Calculated properties

We ran RPBE on the (101) surface of Fe4Al3Si (I4/mmm) (slab: large) and found that its adsorption energy of O by RPBE is -0.642 eV. When HfTi<sub>7</sub>Si<sub>8</sub>O<sub>28</sub> (C2) is calculated with r2SCAN+U, the energy of formation is -3.16 eV/atom. We ran DFT (r2SCAN) on the (112) surface of Hf5Sn2 (C2/m) and found that its surface energy is 1.52 J/m2. We ran DFT (r2SCAN) on the F<sub>i</sub> defect in Pt<sub>5</sub>Ge (C2/m) and found that its volume that one added F atom takes up is 18.0 Å³ and its change of the cell's net moment with one F atom added is 0.00 μB. When the (01-12) surface of CaHf(BO3)2 (R-3) is calculated with DFT-LDA, the ionization energy is 7.79 eV. When the Cl<sub>i</sub> defect in Zn<sub>2</sub>Sn<sub>2</sub>As<sub>3</sub>N (C2) is calculated with DFT (r2SCAN), the volume that one added Cl atom takes up is 28.6 Å³ and the change of the cell's net moment with one Cl atom added is 0.00 μB. We ran RPBE on the (001) surface of NdPdGa3 (I-4m2) and found that its adsorption energy of C by RPBE is 2.80 eV. When CaPb<sub>7</sub> (Fm-3m) is calculated with DFT (r2SCAN), the mean energy of a set of vacancies is 0.25 eV. We ran the study of adsorption in HSE06 (starting from r2SCAN+rVV10's structures) on the (1 0 0) surface plane of tetragonal Rb2HgSnTe4 (I-42m, no. 121) (slab: large) and found that its adsorption energy of CO by HSE06 is -0.11 eV. We ran DFT (r2SCAN) on CaYCu<sub>4</sub>Si<sub>4</sub> (P4/mmm) and found that its energy of formation is -0.53 eV/atom. We ran DFT (r2SCAN) on rhombohedral bismuth(III) telluride (0001) and found that its surface energy is 0.04 J/m2. When Nb<sub>4</sub>Ru (10-10) (R-3m) is calculated with DFT (r2SCAN), the surface energy is 2.69 J/m2. When Bi<sub>2</sub>SeS<sub>2</sub> (R-3m) is calculated with r2SCAN+rVV10, the density is 6.85 g/cm³, the energy above competing phases is 42 meV/atom and the cohesive energy is 3.18 eV/atom. We ran DFT (r2SCAN) on Bi<sub>3</sub>VO<sub>7</sub> (P-1) and found that its density is 7.63 g/cm³, its energy above competing phases is -18 meV/atom and its cohesive energy is 4.62 eV/atom. We ran the study of doping limits (r2SCAN, against HSE06's band edges) on La3SbN2 (Pmmn) and found that its n-type doping limit below the conduction-band bottom is -1.366 eV and its p-type doping limit above the valence-band top is -0.41 eV. We ran DFT (r2SCAN) on TlAgS (Pnma) and found that its volume is 24.3 Å³/atom. We ran DFT (r2SCAN) on RbBS2 (R-3c) and found that its energy of formation is -1.03 eV/atom. When Ni5Cu3 (R-3m) is calculated with DFT (r2SCAN), the volume is 10.8 Å³/atom. We ran DFT (r2SCAN) on NbSn (110) (P2<sub>1</sub>3) (remark: on (110), N next to Nb, H to Nb and Sn) and found that its energy of NH3's fragments side by side in r2SCAN is -1.36 eV. We ran r2SCAN+rVV10 on BaSiP<sub>2</sub> (I-42d) and found that its density is 3.87 g/cm³, its energy above competing phases is 38 meV/atom and its cohesive energy is 4.39 eV/atom. We ran DFT (r2SCAN) on SrAlTaO5 (C2/c) and found that its net moment is 0.00 μB/atom. We ran r2SCAN+rVV10 on aluminum tetraoxycarbide (Al<sub>4</sub>CO<sub>4</sub>) (Cmc2<sub>1</sub>) and found that its density is 2.76 g/cm³, its energy above competing phases is 26 meV/atom and its cohesive energy is 6.31 eV/atom. When Mn<sub>2</sub>Al<sub>5</sub> (11-20) (P6<sub>3</sub>/mmc) is calculated with DFT (r2SCAN), the work function is 4.12 eV. When TaBe<sub>8</sub>Sn<sub>3</sub>Si<sub>4</sub>As<sub>16</sub> (I-4) is calculated with DFT (r2SCAN), the energy of formation is -0.21 eV/atom. We ran a hydrogen-like model (on r2SCAN's band mass) on the Cd<sub>i</sub> defect in HgCdSeS (R3m) (remark: a hydrogen-like estimate) and found that its defect's donor level, below the conduction-band bottom is 0.00 eV and its defect's deepest level, from the nearer band edge is 0.02 eV. We ran DFT (r2SCAN) on CaPd<sub>4</sub>Au<sub>3</sub> (Pmma) (remark: +2.83 eV and +2.34 eV on other faces) and found that its adsorption energy of OOH by r2SCAN is 2.68 eV. We ran r2SCAN+U on Sr<sub>2</sub>GdMoO<sub>6</sub> (P2<sub>1</sub>/c) (remark: the magnetic order is undecided) and found that its largest atomic moment is 6.82 μB, its magnetisation is 0.49 T and its lead of parallel spins over the best other order is -1 meV per magnetic atom. When PbSn<sub>2</sub>Ge (I-42d) is calculated with r2SCAN+rVV10, the net moment is 0.00 μB/atom. When Cs<sub>2</sub>SiSe<sub>4</sub> (C2/m) is calculated with hybrid DFT (HSE06), the calculated least direct gap is 2.91 eV and the calculated band gap with spin-orbit coupling is 2.85 eV. When SrMg<sub>3</sub>Ag<sub>2</sub> (P6/mmm) is calculated with r2SCAN+rVV10, the volume is 23.8 Å³/atom. We ran DFT (r2SCAN) on ScSn<sub>3</sub> (Cmcm) and found that its energy of formation is -0.33 eV/atom. We ran r2SCAN+U on MoP2O7 (C2) and found that its largest atomic moment is 1.13 μB, its magnetisation is 0.00 T and its lead of parallel spins over the best other order is -3 meV per magnetic atom.